[r2SCAN+rVV10] monoclinic NaBiSe2 (sodium bismuth selenide) [#15], (001) surface plane: surface energy = 0.4 J/m²
[r2SCAN meta-GGA] monoclinic Ta2Mg5CaO2N6 [#6]: volume = 11 Å³ per atom
[HSE06 hybrid DFT] orthorhombic PbNaAt3 [#44]: computed band gap = 2.2 eV
[strained cells' levels (r2SCAN, without spin-orbit coupling)] α-zirconium nitride iodide, temperature: 900, bands: hse06, carriers: electrons, doping: 18: electrons' deformation potential = 3.2 eV
[Boltzmann equation in PET-MAD, on a structure that the potential relaxed and DFT didn't] rhombohedral In4MgP4Te [#160], temperature: 300: mean lattice thermal conductivity at 300 K by the Boltzmann equation in a learned potential = 18.10 W/(m K), lattice thermal conductivity in its best direction at 300 K by the Boltzmann equation in a learned potential = 20.73 W/(m K), lattice thermal conductivity in its worst direction at 300 K by the Boltzmann equation in a learned potential = 12.84 W/(m K), ratio of the best direction's lattice thermal conductivity to the worst's at 300 K by the Boltzmann equation in a learned potential = 1.62, mean lattice thermal conductivity with one isotope of each element at 300 K by the Boltzmann equation in a learned potential = 18.48 W/(m K), mean width of the phonons, as a share of their frequency, at 300 K by the Boltzmann equation in a learned potential = 0.58 %
[r2SCAN meta-GGA] tetragonal Mo2Ru intermetallic [#139]: shear modulus = 82 GPa, Young's modulus = 224 GPa
[r2SCANh] monoclinic La2Ti3O9 (lanthanum titanium oxide) [#11]: volume = 12 Å³ per atom
[r2SCAN meta-GGA] orthorhombic KUS3 (potassium uranium sulfide) [#63]: bulk modulus = 36 GPa
[r2SCAN meta-GGA] hexagonal Na3B4C4 [#187]: net magnetic moment = 0.0 μB per atom
[r2SCAN meta-GGA] orthorhombic SrLa2O4 (strontium lanthanum oxide) [#62]: density = 6.11 g/cm³, energy above competing phases = 43 meV/atom, cohesive energy = 6.44 eV/atom
[r2SCAN meta-GGA] monoclinic Ge5S18 [#3]: electronic permittivity by r2SCAN = 4.70
[r2SCAN+rVV10] trigonal HfPd2Se2S4 [#164]: volume = 21 Å³ per atom
[rev-vdW-DF2] trigonal GeSb4Se4 [#164]: density = 5.95 g/cm³, energy above competing phases = 9 meV/atom, states at Fermi level = 0.02 per eV per atom
[HISS] tetragonal Be2CuBSe4 [#121]: computed band gap by HISS = 3.43 eV, computed excess of the least direct gap over the band gap by HISS = 0.00 eV
[Boltzmann equation in r2SCAN] triclinic Cr2AlGa2La3O12 [#1]: share of the lattice thermal conductivity that is tunnelling between modes at 300 K by the Boltzmann equation in r2SCAN = 14.67 %, mean width of the phonons, as a share of their frequency, at 300 K by the Boltzmann equation in r2SCAN = 2.35 %
[a photodiode's simulation (drift-diffusion, with HSE06's gap and AMSET on r2SCAN's bands)] trigonal hafnium molybdate [#163]: photodiode bandwidth = 4.70 GHz, bandwidth-efficiency product = 4.70 GHz, saturation current density = 604.4 A/cm², quantum efficiency at 213 nm = 100 %
[Boltzmann equation in r2SCAN] hexagonal ordered Mg0.25Zn0.75O [#186], temperature: 300: mean lattice thermal conductivity at 300 K by the Boltzmann equation in r2SCAN = 29.42 W/(m K), lattice thermal conductivity in r2SCAN at 300 K in the worst direction = 28.0 W/(m K), ratio of the best direction's lattice thermal conductivity to the worst's at 300 K by the Boltzmann equation in r2SCAN = 1.15, mean width of the phonons, as a share of their frequency, at 300 K by the Boltzmann equation in r2SCAN = 1.02 %, share of the lattice thermal conductivity that is tunnelling between modes at 300 K by the Boltzmann equation in r2SCAN = 2.02 %
[r2SCAN meta-GGA] tetragonal PrRu4B4 (praseodymium ruthenium boride) [#86], (120) surface plane: surface energy = 2.3 J/m²
[r2SCAN meta-GGA] triclinic Ti4BeZn3Cs8O16 [#1]: computed band gap = 4.8 eV
[r2SCAN meta-GGA] orthorhombic AgLaCaSeS2 [#44]: formation energy = -1.8 eV per atom
[r2SCAN meta-GGA] cubic NaCa3Y4Ir16 intermetallic [#215] (remark: the magnetic order is undecided): largest atomic moment = 0.11 μB, magnetisation = 0.04 T, size of the spin polarisation at Fermi level = 24 %, lead of parallel spins over the best other order = 1 meV per magnetic atom
[HSE06+D3] HgZnS2 [I-42d]: volume = 22 Å³ per atom
[HSE06 hybrid DFT] trigonal YSc2N3 (yttrium scandium nitride) [#164]: lattice thermal conductivity along a at 300 K by the Boltzmann equation in HSE06 = 16.77 W/(m K), lattice thermal conductivity along b at 300 K by the Boltzmann equation in HSE06 = 16.77 W/(m K), lattice thermal conductivity along c at 300 K by the Boltzmann equation in HSE06 = 15.06 W/(m K), free path beyond which half of the heat is carried at 300 K by the Boltzmann equation in HSE06 = 36.8 nm, mean lattice thermal conductivity with one isotope of each element at 300 K by the Boltzmann equation in HSE06 = 16.20 W/(m K), share of the heat-carrying phonons' scattering that is by four-phonon collisions at 300 K by the Boltzmann equation in HSE06 = 5.8 %
[HSE06 hybrid DFT] monoclinic ZrSe2S [#11], carriers: both: electron mass in HSE06, in the lightest direction = 0.08 mₑ, electron mass in HSE06, in the heaviest direction = 3.95 mₑ, assured density-of-states mass of the electrons in HSE06 = 0.82 mₑ, complexity factor of the electrons in HSE06 = 6.4, assured complexity factor of the electrons in HSE06 = 6.4, least vertical distance from the electrons' band to the next, near its edge, in HSE06 = 0.16 eV
[r2SCAN meta-GGA] rhombohedral LiTi6N7 (lithium titanium nitride) [#148]: width of the hyperbolic range of photon energy = 0.00 eV, chroma C* = 29, lightness L* = 59, redness a* = 27, yellowness b* = 13, least plasma energy over polarisations = 4.34 eV
[HSE06 hybrid DFT] orthorhombic SnCaSCl2 [#44]: computed least direct gap = 3.23 eV, computed band gap with spin-orbit coupling = 2.96 eV
[r2SCAN+rVV10] gamma-silver iodide: bulk modulus = 32 GPa [observed: bulk modulus = 24.3 GPa (zincblende)]
[r2SCAN meta-GGA] GeB4O8 [C2]: electronic permittivity by r2SCAN = 2.77
[r2SCAN+rVV10] monoclinic AlNOF4 [#4]: bulk modulus = 47 GPa
[r2SCAN+U] monoclinic NiScO3 (nickel scandium oxide) [#14]: volume = 10 Å³ per atom
[r2SCAN meta-GGA] K2Na2Sr2Hg2BiSbAs2 [Pm]: computed least direct gap = 0.16 eV
[r2SCAN+rVV10] monoclinic Te3Se [#12]: net magnetic moment = 0.0 μB per atom